HSE06 hybrid DFT gives the (111) surface of half-Heusler YNiBi (terminated by Y over Ni, from the bulk band edges) an ionization potential of 3.1 eV. HSE06 hybrid DFT predicts that the (11-20) surface of Bi2NiTiO6 (R3) (terminated by O over O and O, from the bulk band edges) has an ionization potential of 6.4 eV. HSE06 hybrid DFT predicts that the (10-2) surface of Mn3(PO4)2 (manganese(II) phosphate) (P21/c) (terminated by O over MnO, from the bulk band edges) has an ionization potential of 7.2 eV. HSE06 hybrid DFT gives the (110) surface of kesterite Cu2BeSnSe4 (terminated by half a plane of Se over Se and CuSn, from the bulk band edges) an ionization potential of 5.6 eV. r2SCAN+rVV10 predicts that the (0001) surface of W2SeS3 (P-6m2) (terminated by Se over W, from the bulk band edges) has an ionization potential of 5.2 eV. r2SCAN meta-GGA predicts that the (10-11) surface of Ca2MgO3 (P-3m1) (terminated by half a plane of Ca over O and Ca, from the bulk band edges) has an ionization potential of 3.8 eV. r2SCAN+U gives the (010) surface of Ca2ScMoO6 (P21/c) (terminated by O over O and Ca, from the bulk band edges) an ionization potential of 4.8 eV. r2SCAN+rVV10 predicts that the (010) surface of C16H12N2O5Pb (C2/c) (terminated by 2 O over 2 H, from the bulk band edges) has an ionization potential of 5.8 eV. r2SCAN meta-GGA predicts that the (111) surface of Ba2InTaO6 (Fm-3m) (ending in half a plane of In over BaO3, from the bulk band edges) has an ionization potential of 4.4 eV. r2SCAN+rVV10 gives the (011) surface of HgC4N3H5Cl2 (P21/m) (terminated by H (out of NH2) over HCl (out of HCl2), 2 C (out of C3N), HgCNH (out of HgC2N2H2), CN (out of C3N), 2 Cl (out of HCl2), NH (out of NH2) and H, from the bulk band edges) an ionization potential of 5.9 eV. r2SCAN+rVV10 predicts that the (001) surface of SeS (selenium monosulfide) (P1) (terminated by half a plane of Se over S, S, Se and S, from the bulk band edges) has an ionization potential of 5.3 eV. HSE06 hybrid DFT gives the (101) surface of Al2GeO5 (Pnnm) (terminated by O over O and AlGe, from the bulk band edges) an ionization potential of 8.9 eV. r2SCAN meta-GGA predicts that the (100) surface of PbFCl-type NdSF (terminated by half a plane of NdSF over NdSF, from the bulk band edges) (remark: 4f levels left out) has an ionization potential of 5.7 eV. HSE06 hybrid DFT gives the (110) surface of AgGaTeSe (I212121) (terminated by AgGaTe2 over Se, from the bulk band edges) an ionization potential of 5.7 eV. HSE06 hybrid DFT gives the (100) surface of CsSO3F (P21/c) (ending in O over O and CsS, from the bulk band edges) an ionization potential of 8.3 eV. r2SCAN meta-GGA gives the (10-2) surface of SrP7 (P21/c) (terminated by Sr over P, from the bulk band edges) an ionization potential of 4.1 eV. r2SCAN+U predicts that the (021) surface of BaFe2(P2O7)F2 (Pmmn) (terminated by O (out of OF) over 2 O, F (out of OF) and P, from the bulk band edges) has an ionization potential of 6.7 eV. HSE06 hybrid DFT predicts that the (11-1) surface of Cu2NiSiO5 (C2/m) (terminated by Cu over O, from the bulk band edges) has an ionization potential of 7.5 eV. HSE06 hybrid DFT gives the (100) surface of Y2(CN2)3 (yttrium carbodiimide) (C2/m) (terminated by N over C, from the bulk band edges) an ionization potential of 6.3 eV. r2SCAN meta-GGA gives the (100) surface of Sr(NO3)2 (strontium nitrate) (Pa-3) (terminated by 2 O over N, O, Sr, O, N and O, from the bulk band edges) an ionization potential of 8.6 eV. r2SCAN meta-GGA predicts that the (001) surface of Ba3GeO5 (P4/ncc) (ending in half a plane of Ba over O, from the bulk band edges) has an ionization potential of 1.9 eV. r2SCAN meta-GGA gives the (101) surface of LaZnSbO (P4/nmm) (ending in Sb over ZnO, from the bulk band edges) an ionization potential of 4.3 eV. r2SCAN meta-GGA gives the (100) surface of BaZnAsF (P4/nmm) (ending in BaZnAsF over BaZnAsF, from the bulk band edges) an ionization potential of 3.5 eV. HSE06 hybrid DFT predicts that the (101) surface of tetragonal Na3PS4 (P-421c) (ending in half a plane of Na over Na, from the bulk band edges) has an ionization potential of 4.9 eV. r2SCAN meta-GGA gives the (0001) surface of SrIr2P2 (P3221) (terminated by Ir over P, from the bulk band edges) an ionization potential of 4.2 eV. HSE06 hybrid DFT predicts that the (101) surface of Zr2Pt2GaBi (I-42d) (terminated by Pt over ZrBi, from the bulk band edges) has an ionization potential of 4.5 eV. HSE06 hybrid DFT gives the (20-1) surface of Ag2Ga2TeSe3 (C2) (terminated by Ag over Se, from the bulk band edges) an ionization potential of 5.7 eV. HSE06 hybrid DFT predicts that the (100) surface of BaAg2Te2 (Pnma) (terminated by Ba over Te, from the bulk band edges) has an ionization potential of 3.9 eV. r2SCAN meta-GGA gives the (10-10) surface of Sr3Co(CN)3 (P63/m) (ending in N over Sr, from the bulk band edges) an ionization potential of 2.5 eV. HSE06 hybrid DFT gives the (100) surface of NaSbF6 (Fm-3m) (ending in F over NaSbF4, from the bulk band edges) an ionization potential of 11.8 eV. HSE06 hybrid DFT gives the (112) surface of Ag2HgSiTe4 (I-42m) (terminated by Te over Ag2HgSi, from the bulk band edges) an ionization potential of 6.0 eV. HSE06 hybrid DFT predicts that the (010) surface of ZnTiN2 (Pna21) (ending in ZnTiN2 over ZnTiN2, pattern: 1 of 2 that end so, from the bulk band edges) has an ionization potential of 5.3 eV.